compound  system  theory  remark  maximum harmonic wavenumber ν̃_max of the defect atoms, host held fixed [cm^-1]  QTAIM charge of that Cl atom [e]
one Cl atom replacing one O atom in amorphous Ga-Zn oxide (Ga:Zn atomic ratio 1:1)  charge +1, as a chloride ion, with Cl bonded to Ga at 2.22 Å, Zn at 2.32 Å, Zn at 2.41 Å  DFT (r2SCAN)  a learned potential made the glass  323  -0.60